Ga2InPAs2 in P3m1, No. 156, neutral V_In center (site 1 of 2), 36-atom cell by r2SCAN+D4 (remark: doubtful) -> cell spin magnetic moment 0.252 μB, maximum site-projected spin moment 0.056 μB
Sc6PtTe2 (scandium platinum telluride) in P-62m, No. 189, (10-10) face, 6.7 Å film by DFT (PBEsol) -> WF 3.38 eV